Calculations on LaTlS2 (space group R-3m) (on the lattice of LaTlSe2) with optB88-vdW yield a directionally averaged hole effective mass (harmonic mean) of 0.469 m₀, a G_Hill of 17.71 GPa, a Hill Young's modulus E_H of 43.63 GPa, an elastic stiffness c11 of 61.64 GPa and an elastic stiffness c12 of 15.75 GPa.
Calculations on Be8CoIrAl2 (space group P-4m2) (under 6 GPa pressure) with TASK yield a directionally averaged hole effective mass (harmonic mean) of 0.284 m₀ and a median ħω of optical transitions of 3.457 eV.
Calculations on magnesium dicarbide (space group P42/mnm) (under biaxial strain of +1.5% in the (100) plane) with GGA-PBEsol (remark: doubtful) yield a directionally averaged hole effective mass (harmonic mean) of 1.426 m₀.
Calculations on C4H4S2 (space group P21) with HSE06+D3 (remark: doubtful: two programs disagree under rVV10) yield a directionally averaged hole effective mass (harmonic mean) of 3.637 m₀.
Calculations on Bi2OS2 (space group P4/nmm) (under biaxial strain of -0.75% in the (001) plane) with LDA yield a directionally averaged hole effective mass (harmonic mean) of 0.208 m₀.
With SCAN+rVV10, we obtain for Rb2TiWN4 (space group I-4) a directionally averaged hole effective mass (harmonic mean) of 0.692 m₀.
Calculations on Fr2NiH4 (space group I4/mmm) (same cell size and shape as Fr2PtH4) with GGA-PBEsol (remark: doubtful) yield a directionally averaged hole effective mass (harmonic mean) of 6.798 m₀.
Calculations on strontium titanium trioxide (space group I4/m) (under biaxial strain of -2% in the (001) plane) with GGA-PBEsol yield a directionally averaged hole effective mass (harmonic mean) of 2.151 m₀, a strain-induced change in total energy of 4.338 meV/atom and an average in-plane stress (σ_xx + σ_yy)/2 (tensile > 0) of -2.474 GPa.
Calculations on RbKHgTe (space group F-43m) with MGGAC yield a directionally averaged hole effective mass (harmonic mean) of 0.555 m₀.
With PBEsol+D3, we obtain for SrHOBr (space group P63mc) (same cell size and shape as SrHOCl) a directionally averaged hole effective mass (harmonic mean) of 1.326 m₀.
With r²SCAN, we obtain for BeMn3Te4 (space group P-4m2) (+2.25% uniaxial strain along [110]) a directionally averaged hole effective mass (harmonic mean) of 0.771 m₀, a max. atomic spin moment m_s of 4.366 μB, a strain-induced change in total energy of 1.320 meV/atom and an applied uniaxial stress (σ > 0 for tension) of 0.679 GPa.
Calculations on CdSb2S4 (space group R-3m) with vdW-DF-C09 yield a directionally averaged hole effective mass (harmonic mean) of 1.429 m₀.